Calculated properties

AgAuNiSn in P3m1, no. 156, pressure: 5 GPa; MACE-MPA-0 (machine-learned potential); cell volume per atom: 17.3 Å3/atom